First-principles data

Calculations on Ga-doped Ge (10^20.08 cm⁻³) grown at 825 °C with HSE (25% exact exchange in Si, 33% in Ge) defect energies in mass action yield a log10 of the free hole concentration p in cm⁻³ of 20.08 and a dopant chemical potential relative to saturation of -0.404 eV.
With VASP (PBEsol with hybrid band edges), we obtain for 4H-SiC, doped with 10^20.5 cm⁻³ Al, grown at 1725 °C with anion share 0.9 and 10^−1 bar of hydrogen (remark: hydrogen from H2 or its compound with the anion, whichever gives it the lower chemical potential) a log10 of the free hole concentration p in cm⁻³ of 17.65, an acceptor transition level relative to the VBM of 0.354 eV and a dopant chemical potential relative to saturation of 0.520 eV.